Simulation summary

We ran ωB97X-D3(BJ) on gaseous Zr(GeH3)Cl3⁻ (doublet, anion of: trichloro(germyl)zirconium) and found that its largest chlorine–zirconium–germanium bond angle is 118 degrees.